Simulation summary

clean Ru(0001) surface, H2 adsorbed on a full inhibitor layer of butanoic acid (bound by nPrCOOH → C4H7O2* + ½ H2; 6.3 per nm²), 1.57 nm² cell | r2SCAN+rVV10 (remark: this method missed its lab check on layers' densities and losses) | molecular adsorption energy, E(surface + molecule) − E(surface) − E(molecule) -0.50 eV
Cu(100), with half a layer of Cl in fourfold hollows (c(2×2)), reaction Cl* + MoO2Cl2 → MoO2Cl3* (bound by one of its O in the place of that Cl), 1.01 nm² cell | rev-vdW-DF2//r2SCAN+rVV10 (remark: not checked against measurements; the product is barely a minimum) | reaction energy to the adsorbed products, relative to the separated reactants 0.50 eV
bare W(110), reaction AlEt3 → AlEt2* + Et* (AlEt3 = triethylaluminium) at a full inhibitor layer of aniline (bound by aniline → C6H6N* + ½ H2; 2.7 per nm²), 1.48 nm² cell | optB88-vdW//r2SCAN+rVV10 (remark: not checked against measurements; an unconfirmed saddle) | TS energy relative to separated reactants 1.16 eV | activation energy E_a referenced to the adsorbed state 2.53 eV | shift of the transition-state energy by the inhibitor, inhibited less uninhibited surface, each at its best site 3.31 eV
amorphous SiO2 with 4.1 OH per nm², reaction O-H* + MoCl5 → O-MoCl4* + HCl at a full inhibitor layer of octylphosphonic acid (bound by OctPO3H2 + OH* → PC8H18O3* + H2O; 4.1 per nm²), less one molecule per cell,, 1.45 nm² cell | optB88-vdW//r2SCAN+rVV10 (remark: not checked against measurements; an unconfirmed saddle; one patch of a glass that a learned potential made; the reference layer relaxed to a lower form; the slab has a lower form) | TS energy relative to separated reactants 0.32 eV | activation energy E_a referenced to the adsorbed state 1.25 eV | shift of the transition-state energy by the inhibitor, inhibited less uninhibited surface, each at its best site 0.95 eV
amorphous HfO2 with 6.7 OH/nm², reaction [C8H17O3P]H* + Hf(NMe2)4 → [C8H17O3P]Hf(NMe2)3* + HNMe2 (Hf(NMe2)4 = tetrakis(dimethylamido)hafnium) at a full inhibitor layer of octylphosphonic acid (bound by OctPO3H2 + OH* → PC8H17O3* + H* + H2O; 5.0 per nm²), 1.19 nm² cell, gas at 10 Pa | transition-state theory on r2SCAN+rVV10 (remark: not checked against measurements; from a constrained structure, not a true saddle; one patch of a glass that a learned potential made; the reference layer relaxed to a lower form; with estimated vibrations) | Arrhenius activation energy for reaction from the adsorbed state (250 °C) 7.11 eV | log10 of the forward prefactor in s⁻¹ at 250 °C, with the adsorbed state as the initial state 7.5 | base-10 logarithm of the unimolecular rate constant from the adsorbed state in s⁻¹ at 250 °C -61.0 | log10 of the reactive sticking coefficient at 250 °C -75.5
bare TiN(100), reaction RuO4 → RuO3* + O* at a full inhibitor layer of diethyl sulfide (bound by Et2S → C2H5S* + C2H5*; 2.2 per nm²), less one molecule per cell,, 1.78 nm² cell | rev-vdW-DF2//r2SCAN+rVV10 (remark: not checked against measurements; other bonds change too) | reaction energy to the adsorbed products, relative to the separated reactants -6.65 eV
bare Ge(100), with buckled dimers (p(2×2)), reaction Ge2H6 → GeH2(GeH3)* + H*, 1.28 nm² cell, gas at 10 Pa | transition-state theory on HSE06-D3(BJ)//r2SCAN+rVV10 (remark: r2SCAN+rVV10 missed its lab check on sticking probabilities; a lower path may exist; the product can fall back, so it assumes a further step that takes 1 s) | log10(net TOF / s⁻¹) at 150 °C, without competing reactions 2.1 | log10(net TOF / s⁻¹) at 250 °C, without competing reactions 1.7 | log10(net TOF / s⁻¹) at 350 °C, without competing reactions 1.3 | log10(net TOF / s⁻¹) at 450 °C, without competing reactions -0.1
bare cubic TaN(100), distorted, reaction HfCp2Cl2 → Hf(C5H5)2Cl* + Cl* (HfCp2Cl2 = dichlorobis(cyclopentadienyl)hafnium), 1.54 nm² cell | r2SCAN+rVV10 (remark: not checked against measurements; a structure isn't fully relaxed; the ideal slab's distortion is peculiar to this cell) | reaction energy to the adsorbed products, relative to the separated reactants -2.93 eV
amorphous Al2O3 with 7.2 OH/nm², reaction O-[C6H12BO2]* + MoO2Cl2 → O-MoO2Cl* + [C6H12BO2]Cl at a full inhibitor layer of pinacolborane (bound by HBpin + H* → BC6H12O2* + H2; 2.7 per nm²), 1.11 nm² cell | optB88-vdW//r2SCAN+rVV10 (remark: not checked against measurements; one patch of a glass that a learned potential made; the slab has a lower form) | reaction energy to the adsorbed products, relative to the separated reactants -0.18 eV | net reaction energy with reactants and products at infinite separation 0.65 eV
amorphous MoO3 with an OH density of 4.1 nm⁻², as a model of native Mo oxide, reaction O-H* + Ru(tmm)(CO)3 → O-Ru(CO)3(tmm·H)* (Ru(tmm)(CO)3 = tricarbonyl(trimethylenemethane)ruthenium) at a full inhibitor layer of pyridine (bound by pyridine → C5H4N* + H*; 2.0 per nm²), 1.46 nm² cell, gas at 10 Pa | transition-state theory on optB88-vdW//r2SCAN+rVV10 (remark: not checked against measurements; a structure isn't fully relaxed; from a constrained structure, not a true saddle; its electronic state is in doubt; one patch of a glass that a learned potential made; the product can fall back, so it assumes a further step that takes 1 s; with estimated vibrations) | log10(net TOF / s⁻¹) at 150 °C, without competing reactions -2.0 | log10(net TOF / s⁻¹) at 250 °C, without competing reactions -4.2 | log10(net TOF / s⁻¹) at 350 °C, without competing reactions -5.6
wz-CoO(0001) with 5.7 bridging OH nm⁻², as a model of the native oxide on cobalt, reaction Ru(tmm)(CO)3 → C7H5O3Ru* + H* (by C-H scission; Ru(tmm)(CO)3 = tricarbonyl(trimethylenemethane)ruthenium) at a full inhibitor layer of ethanol (bound by EtOH + OH* → C2H5O* + H2O; 5.7 per nm²), 1.40 nm² cell | r2SCAN+rVV10 (remark: an unconfirmed saddle; the inhibitors move aside, over an unknown barrier) | Bader charge of the reacting O atom at the transition state -1.28 e | Bader charge of the reacting Co atom at the transition state 1.15 e | Bader charge of the reacting C atom at the transition state -0.53 e | Bader charge of the reacting H atom at the transition state 0.48 e
dimerized (100) face of Si0.5Ge0.5 (2×1 reconstruction, every dimer atom singly H-terminated), reaction RuCp2 → Ru(C5H5)* + C5H5* (RuCp2 = bis(cyclopentadienyl)ruthenium), 1.22 nm² cell | r2SCAN+rVV10 (remark: this method missed its lab check on barriers; a lower path may exist; one random arrangement of the alloy; other bonds change too; the saddle covers only part of the step) | activation energy E_a referenced to the adsorbed state 3.05 eV | TS energy relative to separated reactants 2.47 eV
clean Mo(110) surface, reaction Al(iBu)3 → C12H26Al* + H* (by C-H scission; Al(iBu)3 = triisobutylaluminium) at a full inhibitor layer of aniline (bound by aniline → C6H6N* + ½ H2; 2.6 per nm²), 1.54 nm² cell, gas at 10 Pa | transition-state theory on rev-vdW-DF2//r2SCAN+rVV10 (remark: not checked against measurements; from a constrained structure, not a true saddle; with estimated vibrations) | base-10 logarithm of the unimolecular rate constant from the adsorbed state in s⁻¹ at 250 °C -16.6
amorphous Si3N4 with surface densities of 4.3 NH2 and 4.3 NH per nm², reaction Ru(tmm)(CO)3 → Ru(tmm)(CO)2* + CO (Ru(tmm)(CO)3 = tricarbonyl(trimethylenemethane)ruthenium) at a full inhibitor layer of octylphosphonic acid (bound by OctPO3H2 + NH2* → PC8H18O3* + NH3; 4.3 per nm²), less one molecule per cell,, 1.16 nm² cell, gas at 10 Pa | transition-state theory on rev-vdW-DF2//r2SCAN+rVV10 (remark: not checked against measurements; a lower path may exist; a structure isn't fully relaxed; energies may be too low, as the slab itself rearranged; from a constrained structure, not a true saddle; its edge-sharing tetrahedra may be unusually reactive; one patch of a glass that a learned potential made; the reference layer relaxed to a lower form; the slab has a lower form; with estimated vibrations) | base-10 logarithm of the unimolecular rate constant from the adsorbed state in s⁻¹ at 250 °C -53.1
CoSi2(111) (bare, Si-Co-Si termination), reaction HfCl4 → HfCl3* + Cl* at a full inhibitor layer of aniline (bound by aniline → C6H6N* + H*; 3.6 per nm²), less one molecule per cell,, 1.10 nm² cell | r2SCAN+rVV10 (remark: not checked against measurements) | reaction energy to the adsorbed products, relative to the separated reactants -1.41 eV
bare Mo(110) versus hydroxylated rutile SnO2(110), with 4.7 terminal OH and 4.7 bridging OH per nm², initial uptake of MoF6 with no inhibitor, precursor at 10 Pa | transition-state theory on r2SCAN+rVV10 (no better than guessing on published processes) (remark: this method missed its lab check on sticking probabilities; first steps on ideal surfaces, not a film's selectivity; this approach missed its lab check on selectivity; uptake on Mo(110) may be too high) | log10 uptake rate on Mo(110) minus log10 uptake rate on SnO2 at 250 °C 0.2 | log10 uptake rate on Mo(110) minus log10 uptake rate on SnO2 at 400 °C 0.9 | log10 uptake rate on Mo(110) minus log10 uptake rate on SnO2 at 550 °C 1.5